With rev-vdW-DF2, we obtain for potassium auride (#221) an atomic volume of 30.0 Å^3/atom. With HSE06, we obtain for RbAcS2 (P63mc) an atomic volume of 33.3 Å^3/atom.